DFT results

BiSO3F (space group No. 11)
functional: GGA-PBEsol
average bond length from Bi to its 7 closest atoms: 2.382 Å